Computed values

Calculations on LaGaO3/NaSbO3 on Ba0.5Sr0.5TiO3(001) with a dielectric-dependent hybrid + SOC yield a ΔEv (LaGaO3 relative to NaSbO3) of 0.584 eV, a theoretical bandgap of LaGaO3 of 5.60 eV and a theoretical bandgap of NaSbO3 of 2.95 eV.